Computed values

Formula  Space group  Functional  D(E) averaged from about 0.2 eV below to about 0.2 eV above EF [states/eV per atom]  Electron spin polarization in an energy window around EF [%]  Largest local spin magnetic moment μ_spin [μ_B]
Fe-In compound Fe₂In₃  P3̄m1, No. 164  WC  0.467  -39.25  2.236